Simulation summary

| compound | space group | case | functional | remark | theoretical gap between the highest occupied and lowest unoccupied levels [eV] |
|---|---|---|---|---|---|
| WMoSeTe₃ | - | bismuth on the tellurium site (site 1 of 3) in a sheet, sublattice concentration 1/18 | DFT-HSE06 | - | 0.000 |
| Mo₂SSe₂Te | P6̄m2 | neutral molybdenum-on-selenium antisite (site 1 of 2), 36-atom simulation cell | r2SCAN+rVV10 | doubtful: the moment doesn't fit the electron count, so bands are partly filled on this k-mesh | 0.000 |
| Hg₅ZnTe₆ | P3m1 | silver on the mercury site (site 3 of 5), sublattice concentration 1/15 | DFT-HSE06 | - | 0.000 |
| K2NiF4-type Ca₂SiO₄ | - | nickel on the calcium site, dopant: Ni, 10% | r2SCAN+rVV10 | - | 2.275 |